Compound & System & Functional & Remark & Result \\
\hline
the aqueous cleavage of the Si-H bond of Si-H at a corner of a ten-atom cage cut from silicon and capped with H, as on a (111) face (a cluster model of silicon) by water (helped by NH3) & 3 further explicit waters, etchant at 1 mol/L, an alternative to the lowest path found, associative path & PBE0-D3(BJ)/SMD//B3LYP-D4 & this method missed its lab check & Gibbs free energy barrier at 25 °C (largest rise from the reactants or any preceding minimum) 110.3 kJ/mol \\
the aqueous cleavage of the Hf-O bond of Hf(OH)3-OTi(OH)3 (a cluster model of doped or mixed HfO2) by H2O2 (keeping its O-O bond) & 3 further explicit waters, etchant at 1 mol/L, a path on which the metal first binds the new group & ωB97M-V/SMD//B3LYP-D4 & this method missed its lab check; the metal has fewer neighbors than in many solids, so may react far more easily than its film; the metal may hold too few waters; ωB97M-V's barriers on metals are below measured ones; forms with a further bridge, which can be much lower, were left out & Gibbs free energy barrier at 25 °C (largest rise from the reactants or any preceding minimum) 57.7 kJ/mol; log10 of the reaction rate per bond in 1/s from the Eyring equation at 25 °C with 1 M etchant 2.7 \\
wet-etch step in which H$_{3}$PO$_{4}$ in water breaks the Si-O bond of the SiO$_{2}$ cluster model Si(OSiH$_{3}$)F$_{2}$-OSiH$_{3}$ & 1 further explicit water, etchant at 1 mol/L, associative path & ωB97M-V/SMD//B3LYP-D4 & this method missed its lab check & Gibbs free energy barrier at 25 °C (largest rise from the reactants or any preceding minimum) 55.6 kJ/mol; log10 of the reaction rate per bond in 1/s from the Eyring equation at 25 °C with 1 M etchant 3.1; log k$_{2}$ (Eyring, per bond, k$_{2}$ in M⁻¹ s⁻¹, 25 °C, infinite dilution) 3.1 \\
the aqueous cleavage of the Si-C bond of Si(OH)F2-CH2SiH3 (a cluster model of SiC or SiCO) by two HF & 3 further explicit waters, etchant at 1 mol/L, its parts already together, a second alternative to the lowest path found, associative path & r2SCAN-D4/SMD//B3LYP-D4 & this method missed its lab check & Gibbs free energy barrier at 25 °C (largest rise from the reactants or any preceding minimum) 132.4 kJ/mol \\